Calculated properties

RuCpEt(CO)2 adsorbed on amorphous HfO2 with 6.7 OH per nm², coverage 0.84 per nm², intact by r2SCAN+rVV10 (remark: one small patch, and a learned potential made the glass) -> deformation energy of the surface 0.03 eV, E_def(adsorbate) 0.05 eV, adsorbate-surface interaction energy relative to the deformed fragments -1.15 eV, Ec^nl contribution to E_ads -0.66 eV
HCl/a-SiO2 with 4.1 surface Si-CH3 groups per nm², intact molecule, surface coverage 0.69 nm^-2 by r2SCAN+rVV10 (remark: one small patch, and a learned potential made the glass) -> deformation energy of the surface 0.02 eV, E_def(adsorbate) 0.01 eV, adsorbate-surface interaction energy relative to the deformed fragments -0.40 eV, Ec^nl contribution to E_ads -0.13 eV, ΔZPE_ads 0.05 eV, highest harmonic ν̃ of the adsorbate 2712 cm⁻¹
trimethyl(pyrrolidino)silane adsorbed on β-Si3N4(0001) with 6.0 NH2 and 6.0 NH per nm², intact molecule, surface coverage 0.67 nm^-2 by r2SCAN+rVV10 -> deformation energy of the surface 0.01 eV, E_def(adsorbate) 0.01 eV, adsorbate-surface interaction energy relative to the deformed fragments -0.69 eV, Ec^nl contribution to E_ads -0.42 eV
CH2 on an initially clean (110) surface of RuAl, intact molecule, surface coverage 1.00 nm^-2 by r2SCAN+rVV10 -> deformation energy of the surface 0.11 eV, E_def(adsorbate) 0.39 eV, adsorbate-surface interaction energy relative to the deformed fragments -4.88 eV, Ec^nl contribution to E_ads -0.15 eV, ΔZPE_ads 0.16 eV, highest harmonic ν̃ of the adsorbate 3002 cm⁻¹